an Cu atom occupying an Ta site in amorphous Ru37Ta37N26 (averaged over the different sites) was studied in RPBE on r2SCAN geometries (remark: not checked against measurements; a learned potential made the glass; only 1 site gave a value; sites were chosen for an easy hop of the host's atom), where its binding energy to a neighboring Ta vacancy (positive = attractive) equals -0.43 eV and its vacancy-assisted diffusion activation energy measured from the Ta self-diffusion value (difference of migration barriers, less the binding to the vacancy) equals -0.59 eV.
Y on Ta's site in amorphous Ta50Si20N30 (mean over sites) was studied in PBEsol on r2SCAN geometries (remark: not checked against measurements; a learned potential made the glass; sites were chosen for an easy hop of the host's atom), where its binding energy to a neighboring Ta vacancy (positive = attractive) equals 0.76 eV, its barrier to jump into a neighbouring Ta vacancy equals 0.72 eV and its vacancy-assisted diffusion activation energy measured from the Ta self-diffusion value (difference of migration barriers, less the binding to the vacancy) equals -1.80 eV.
Within DFT (r2SCAN), an Be atom occupying an Ta site in amorphous Ta75Si25 (averaged over the different sites) (remark: not checked against measurements; a learned potential made the glass; sites were chosen for an easy hop of the host's atom) is found to have a binding energy to a neighboring Ta vacancy (positive = attractive) of -0.03 eV, a barrier to jump into a neighbouring Ta vacancy of 0.57 eV and a vacancy-assisted diffusion activation energy measured from the Ta self-diffusion value (difference of migration barriers, less the binding to the vacancy) of 0.12 eV.
Within RPBE on r2SCAN geometries, an Ti atom occupying an Ta site in amorphous Ni50Ta50 (averaged over the different sites) (remark: not checked against measurements; a learned potential made the glass; only 2 sites gave a value; sites were chosen for an easy hop of the host's atom) is found to have a binding energy to a neighboring Ta vacancy (positive = attractive) of 0.10 eV and a barrier to jump into a neighbouring Ta vacancy of 0.12 eV.